Within DFT-r2SCAN, an O atom (bonded to 2 In and 1 Ga; 3.67 Å from the defect) at an O vacancy (charge 0; the missing O was bonded to 2 In and 1 Zn; nearest metals In at 1.8 Å, Zn at 2.2 Å, In at 2.5 Å, Ga at 3.3 Å and In at 3.6 Å) in underdense amorphous InGaZnO4 of density 4.75 g/cm³ (remark: not checked against measurements; a learned potential made the glass; includes a lasting rearrangement of the glass; with the core hole its sign may differ) is found to have an initial-state ΔBE(O 1s) vs. the O mean in the defect-free film of 0.11 eV and an initial-state ΔBE(O 1s) vs. the same atom without the defect of 0.12 eV.